Calculations on F on O's site in α-quartz SiO2 (P3221) (net spin 1 μB at charge 0 and 0 μB at charge -1, in a metastable form at charge 0) with HSE06 + one-dimensional multiphonon theory (remark: one charge is never the lowest (negative U); it has rearranged away from the named sites; one vibration describes it poorly; near or past the s-wave limit, so it only shows fast capture; such values missed their lab check badly, and real capture can be far faster) yield an electron capture cross section by direct multiphonon emission at 300 K for the defect in charge state 0 of 4.6e-13 cm², an electron capture cross section by direct multiphonon emission at 150 K for the defect in charge state 0 of 6.5e-13 cm², an electron capture cross section by direct multiphonon emission at 450 K for the defect in charge state 0 of 3.7e-13 cm², a C_n (300 K, direct multiphonon capture, defect charge q = 0 before capture) of 7.7e-06 cm³/s and an activation energy of the electron capture cross-section near 300 K, charge state 0 of -0.01 eV.
With DD-r²SCAN + one-dimensional multiphonon theory with HSE06 coupling, we obtain for Tc on Hf's site in monoclinic HfO2 (P21/c) (net spin 2 μB at charge +1 and 3 μB at charge 0) (remark: the host also self-traps holes; from an extrapolated curve; depends on where the coupling is taken; such values missed their lab check badly, and real capture can be far faster) a hole trapping cross-section at 300 K, direct multiphonon mechanism, trap charge 0 before capture of 2.6e-17 cm².
With DD-r²SCAN + one-dimensional multiphonon theory with HSE06 coupling, we obtain for Ga-site W (W(Ga)) in α-gallium(III) nitride (μ_tot(q = +3) = 0 μB, μ_tot(q = +2) = 1 μB) (remark: other routes probably dominate; the repulsion is overstated; such values missed their lab check badly, and real capture can be far faster) a hole trapping cross-section at 300 K, direct multiphonon mechanism, trap charge +2 before capture of 3.1e-24 cm².
Calculations on Si-site Ta (Ta(Si)) in β-silicon nitride (P6_3/m) (μ_tot(q = -1) = 0 μB, μ_tot(q = -2) = 1 μB) with r²SCAN + one-dimensional multiphonon theory with HSE06 coupling (remark: the spin is unsure; other routes probably dominate; such values missed their lab check badly, and real capture can be far faster) yield an electron capture cross section by direct multiphonon emission at 300 K for the defect in charge state -1 of 2.2e-20 cm².
Calculations on a complex of a Sb substitutional and a Se substitutional (Sb(Si)–Se(Si)) in diamond cubic silicon (Fd-3m) (μ_tot(q = +1) = 0 μB, μ_tot(q = 0) = 1 μB) with DD-r²SCAN + one-dimensional multiphonon theory with HSE06 coupling (remark: it has rearranged away from the named sites; from an extrapolated curve; such values missed their lab check badly, and real capture can be far faster) yield an electron capture cross section by direct multiphonon emission at 300 K for the defect in charge state +1 of 6.8e-15 cm².
With r²SCAN + one-dimensional multiphonon theory with HSE06 coupling, we obtain for N-site Si (Si(N)) in wurtzite aluminum nitride (P6_3mc) (μ_tot(q = 0) = 1 μB, μ_tot(q = -1) = 0 μB) (remark: from an extrapolated curve; other routes probably dominate; such values missed their lab check badly, and real capture can be far faster) a hole trapping cross-section at 300 K, direct multiphonon mechanism, trap charge -1 before capture of 4.4e-23 cm².
Calculations on a complex of F in an interstitial position and H in an interstitial position (F(i)–H(i)) in monoclinic IGZO (P2/m) (no cation disorder, net spin moment per supercell 1 μB in charge state +1 and 0 μB in charge state 0) with r²SCAN + one-dimensional multiphonon theory with HSE06 coupling (remark: the same atoms are lower as another defect; one charge would lose its carrier to a band; the carrier changes its orbital on the way; other routes probably dominate; such values missed their lab check badly, and real capture can be far faster) yield an electron capture cross section by direct multiphonon emission at 300 K for the defect in charge state +1 of 3e-17 cm².
Calculations on an O self-interstitial (O(i)) in bixbyite indium(III) oxide (Ia-3) (μ_tot(q = -1) = 1 μB, μ_tot(q = -2) = 0 μB) with HISS + one-dimensional multiphonon theory with HSE06 coupling (remark: one charge is never the lowest (negative U); such values missed their lab check badly, and real capture can be far faster) yield an electron capture cross section by direct multiphonon emission at 300 K for the defect in charge state -1 of 4.3e-18 cm².